First-principles data

| Crystal | Symmetry | System | Functional | Result |
|---|---|---|---|---|
| monoclinic CoPt2NiSi4 (cobalt platinum nickel silicide) | Pm, no. 6 | - | WC | average DOS within approximately ±0.2 eV of the Fermi level 0.298 states/eV per atom |
| hcp La | - | (0001) biaxial strain, ε = -1.6% | LDA | average DOS within approximately ±0.2 eV of the Fermi level 1.740 states/eV per atom; average band velocity magnitude at EF 3.932 10⁵ m/s; mean in-plane stress (negative in compression) -0.934 GPa |